First-principles data

## Ag4TaNb3O12 in Im-3m
r2SCAN+rVV10 results
remark: doubtful: the cell and its end members may not have kept one structure
mixing energy relative to AgTaO3 and AgNbO3 in the Pm-3m structure: 0.257 meV atom⁻¹

## ordered AgTa0.75Nb0.25O3 in Im-3m, no. 229
r2SCAN+rVV10 results
remark: doubtful: the cell and its end members may not have kept one structure
mixing energy relative to AgTaO3 and AgNbO3 in the Pm-3m structure: 0.257 meV atom⁻¹

## Ag2TaNbO6 in P4/mmm
r2SCAN+rVV10 results
mixing energy relative to AgTaO3 and AgNbO3 in the Pm-3m structure: 0.340 meV atom⁻¹